Calculated properties

r2SCAN meta-GGA predicts that GaB4As3PSb (P1, No. 1) (external pressure of 12 GPa) (remark: doubtful) has a CBM effective mass of 0.30 m₀.